| formula | symmetry | system | method | result |
|---|---|---|---|---|
| WMoS<sub>4</sub> | Pmma | 2D slab, 1 layer | optB88-vdW | ionization potential 6.08 eV |
| MnCo3Pt2Ni2 | C2/m | - | GGA-PBEsol | formation energy -0.06 eV per atom |